Calculated properties

Task: estimate the r²SCAN result for the (10-12) surface of Hf5Sn3 (space group P63/mcm).
Answer: surface energy per unit area 1.60 J m⁻²